DFT results

Crystal, Space group, Theory, m_e* [m₀]
trigonal yttrium orthoaluminate, "P3m1, trigonal", r2SCAN meta-GGA, 0.41